Calculated properties

Hf3GeO8 (P-43m)
functional: DFT-r2SCAN
bulk modulus: 248 GPa

AlCrO3 (R-3), ion: Cu, by: interstitial, directions: 1
functional: HSE06 (on a learned potential's structures, which DFT didn't relax again where its forces were small, with any size correction from that potential's own relaxations, and in HSE06's lattice)
remark: here with no correction for the supercell's size
migration barrier for interstitial Cu along the easiest path, by HSE06: 1.94 eV